Computed values

SrCuOF (P4/nmm) by HSEsol → mean electron mass 0.49 electron masses
rhombohedral BSe (No. 166) by LDA → mean electron mass 0.34 electron masses
monoclinic PbGe₂Cl₆ (No. 12), -3% strain along the [100] axis, no transverse cell relaxation by rev-vdW-DF2 → mean electron mass 0.51 electron masses
orthorhombic PbAl₂ZrO₆ (No. 38) by r2SCAN → mean electron mass 2.26 electron masses
Li3AsO4 (P-43n) by r2SCAN → mean electron mass 0.59 electron masses
trigonal CsHgTlCl₆ (No. 149), +1% uniaxial strain parallel to [112̄0] by mBJ → mean electron mass 2.42 electron masses
Lu2MoWN6 (R3) by mBEEF → mean electron mass 0.61 electron masses
CHN5O3 (Cc), -0.8% uniaxial strain along [001] by r²SCAN+D3(BJ) (remark: doubtful) → mean electron mass 8.36 electron masses
orthorhombic PbMg₄S₃Se₂ (No. 44), same cell size and shape as PbCd₄S₃Se₂ by HSE06 → mean electron mass 1.33 electron masses
ordered SnS₁.₅Se₀.₅, freestanding sheet by GLLB-SC → mean electron mass 0.37 electron masses
orthorhombic KLiNb₂O₆ (No. 38) by PBEsol → mean electron mass 0.52 electron masses
chalcopyrite CdSnP₂, biaxially strained by +1% in the (100) plane by HSE06 → mean electron mass 0.08 electron masses [measured: unstrained CdSnP2 (I-42d): electron mass 0.035 m_e (density-of-states)]
γ-TeO2 (P212121), +4.5% shear strain between [010] and [100] by LDA → mean electron mass 0.70 electron masses
Sr2SiO4 (I4/mmm) by PBEsol → mean electron mass 0.52 electron masses
orthorhombic LaSeBr (No. 62) by PBEsol → mean electron mass 0.90 electron masses
tetragonal CaAl₂S₄ (No. 97), -0.8% uniaxial strain parallel to [100] by HSE06 → mean electron mass 0.45 electron masses